Simulation summary

r2SCAN meta-GGA gives a cubic K2IrTaO6(1 1 0) slab in Fm-3m a work function Φ of 5.53 eV.

r2SCAN meta-GGA gives orthorhombic MgRhIrS4 in Imma a shear modulus of 42 GPa and an elastic modulus (E) of 111 GPa.

r²SCANh predicts that monoclinic BaCu6O4 in P21/c has a ΔE_f of -0.94 eV atom⁻¹.

Boltzmann equation in PET-MAD, on a structure that the potential relaxed and DFT didn't predicts that trigonal LiBe2ScTe2Se2 in P-3m1 (temperature: 300) has a mean frequency-normalised phonon linewidth at 300 K from MLIP-based Boltzmann transport of 8.87 %.

r2SCAN meta-GGA gives LaNbO4 in P21 a net magnetic moment μ of 0.00 μB/atom.

r2SCAN meta-GGA predicts that rhombohedral LiPdH3 in R-3c has a D_calc of 4.61 g/cm3, a decomposition energy (negative if stable) of 11 meV/atom, a cohesive energy (E_coh) of 2.84 eV atom⁻¹ and a total DOS at the Fermi energy of 0.11 per eV per atom.

r2SCAN meta-GGA predicts that cubic ScRu3C in Pm-3m has a volume per atom of 13.3 Å3/atom.

Boltzmann equation in PET-MAD, on a structure that the potential relaxed and DFT didn't predicts that tetragonal LiZn2GaO4 in I-42m (temperature: 300) has a ratio of coherences' conductivity κ_C to total lattice thermal conductivity at 300 K (Boltzmann equation, machine-learned force field) of 0.69 %, a relative contribution of four-phonon processes to the scattering of heat-carrying modes at 300 K, from the Boltzmann transport equation with a machine-learned potential of 7.3 %, a mean free path above which phonons carry half of the heat at 300 K (Boltzmann transport, machine-learned potential) of 101.9 nm, an a-axis lattice thermal conductivity at 300 K (BTE, machine-learned potential) of 22.90 W m⁻¹ K⁻¹, a bb component of the lattice thermal conductivity tensor at 300 K (BTE with MLIP force constants) of 22.90 W m⁻¹ K⁻¹ and a lattice thermal conductivity κ_L in the c direction at 300 K from the phonon BTE with a machine learning interatomic potential of 25.73 W m⁻¹ K⁻¹.